formula; space group; case; method; remark; result
MgZr(100) surface; P4/nmm, #129; 9.2 Å thin film; GGA-PBEsol; -; work function 3.50 eV
ZrSSe(010) surface; Pnma, #62; 5.8 Å thin film; HSE06; -; electron affinity 3.98 eV
Hf2Ni4ZnAl; P-3m1, #164; -; GGA-PBEsol; -; lowest optical phonon at the zone centre (negative if imaginary) 95.20 cm⁻¹
RhPd2In4; I4/mmm, #139; neutral antisite Pd on the Rh sublattice, 28-atom supercell, referenced to the pure elements; r²SCAN; -; defect formation energy -0.10 eV
Sr4CaCdPNBi2; P4mm, #99; -; GGA-PBEsol; -; bulk modulus 42 GPa
MgLaCuZn; F-43m; (110) surface, 7.3 Å film; HISS; -; computed band gap 0.00 eV
La2Au3ZnGa4; P-4m2, #115; neutral H at an interstitial site, supercell of 30 atoms; r²SCAN; -; density of states within about 0.4 eV of the Fermi level 0.404 states/eV per atom
Mn3ReO6(010) surface; P2_1/c, #14; 7.8 Å thin film; r²SCAN; "not the ground state; doubtful"; "mean distance to the nearest neighbour 1.913 Å; distance between the film's outermost nuclei 8.215 Å; shortest distance between two atoms 1.773 Å"
Y3TaPd12; P4/mmm, #123; neutral antisite Y on the Pd sublattice (site 4 of 5), supercell of 32 atoms; r²SCAN+SOC; -; density of states within about 0.4 eV of the Fermi level 0.277 states/eV per atom
HfZrCSi; -; (110) film, roughly 12 angstroms thick, using the ordered phase's crystallographic axes, outermost silicon atoms replaced by germanium; HSE06; -; work function 4.74 eV
Sc7BCl12; R-3; Hf substituting for Sc (next to 6 Cl), 1 in 14; HSE06; doubtful: it includes the strain energy of another functional's geometry; substitution energy 1.95 eV
Pt2AuAg8(100) surface; C2/m, #12; 21.0 Å thin film; HSE06; -; computed band gap 0.00 eV